Crystal	Symmetry	Theory	Result
BaAg2VSe3S	P1, no. 1	r2SCAN+rVV10	bulk resistivity times mean free path along the axis where the product is largest 282 ×10⁻¹⁶ Ω m²; spin polarisation of the current -9 %
Nb12InGa3	Pmmm, no. 47	DFT-r2SCAN	bulk resistivity times mean free path along the axis where the product is largest 12.3 ×10⁻¹⁶ Ω m²
CaSb2P	P4mm, no. 99	r2SCAN+rVV10	bulk resistivity times mean free path along the axis where the product is largest 150 ×10⁻¹⁶ Ω m²
LaAu4Ga2Al	R-3m, no. 166	DFT-r2SCAN	bulk resistivity times mean free path along the axis where the product is largest 23.7 ×10⁻¹⁶ Ω m²
Y6S5	C2/m	DFT-r2SCAN	bulk resistivity times mean free path along the axis where the product is largest 31.1 ×10⁻¹⁶ Ω m²
La2PdAu3Al4	P-4m2, no. 115	DFT-r2SCAN	bulk resistivity times mean free path along the axis where the product is largest 60.7 ×10⁻¹⁶ Ω m²
Zr3AlB4	Pmmm, no. 47	DFT-r2SCAN	bulk resistivity times mean free path along the axis where the product is largest 27.1 ×10⁻¹⁶ Ω m²
La2Ni3CuSi4	P-4m2, no. 115	DFT-r2SCAN	bulk resistivity times mean free path along the axis where the product is largest 22.3 ×10⁻¹⁶ Ω m²
10M martensite Ni2MnGa	C2/m, no. 12	DFT-r2SCAN	bulk resistivity times mean free path along the axis where the product is largest 13.9 ×10⁻¹⁶ Ω m²; spin polarisation of the current 83 %
HfCoRh2	P4/mmm, no. 123	DFT-r2SCAN	bulk resistivity times mean free path along the axis where the product is largest 11.7 ×10⁻¹⁶ Ω m²; spin polarisation of the current -23 %
La2CuGeN	P21/m, no. 11	DFT-r2SCAN	bulk resistivity times mean free path along the axis where the product is largest 91.0 ×10⁻¹⁶ Ω m²
Pt9In2Sb	P4/mmm, no. 123	DFT-r2SCAN	bulk resistivity times mean free path along the axis where the product is largest 24.9 ×10⁻¹⁶ Ω m²
VCoPd	C2/m	DFT-r2SCAN	bulk resistivity times mean free path along the axis where the product is largest 44.0 ×10⁻¹⁶ Ω m²
IrCuSn4	I4/mcm, no. 140	DFT-r2SCAN	bulk resistivity times mean free path along the axis where the product is largest 65.6 ×10⁻¹⁶ Ω m²
Rh3Ga4	R-3m, no. 166	DFT-r2SCAN	bulk resistivity times mean free path along the axis where the product is largest 21.9 ×10⁻¹⁶ Ω m²
Ca2Ir2GaAl	Ibam, no. 72	DFT-r2SCAN	bulk resistivity times mean free path along the axis where the product is largest 45.4 ×10⁻¹⁶ Ω m²
Y2CoIr4Si3	P-4m2	DFT-r2SCAN	bulk resistivity times mean free path along the axis where the product is largest 37.6 ×10⁻¹⁶ Ω m²; spin polarisation of the current 31 %
BaAg2GaGe	P4/nmm, no. 129	DFT-r2SCAN	bulk resistivity times mean free path along the axis where the product is largest 26.0 ×10⁻¹⁶ Ω m²
Ti2Pd3Au4	C2/m, no. 12	DFT-r2SCAN	bulk resistivity times mean free path along the axis where the product is largest 30.7 ×10⁻¹⁶ Ω m²
MoCrB	Pnma	DFT-r2SCAN	bulk resistivity times mean free path along the axis where the product is largest 11.9 ×10⁻¹⁶ Ω m²
Sc6Ag5Al	Cmmm, no. 65	DFT-r2SCAN	bulk resistivity times mean free path along the axis where the product is largest 18.3 ×10⁻¹⁶ Ω m²
CaNiNb2N4	Cmcm	DFT-r2SCAN	bulk resistivity times mean free path along the axis where the product is largest 68.2 ×10⁻¹⁶ Ω m²; spin polarisation of the current -3 %
Ba2Cu3Zn	Fmmm	DFT-r2SCAN	bulk resistivity times mean free path along the axis where the product is largest 21.2 ×10⁻¹⁶ Ω m²
Sr2Cu15Ga2	R-3m	DFT-r2SCAN	bulk resistivity times mean free path along the axis where the product is largest 14.8 ×10⁻¹⁶ Ω m²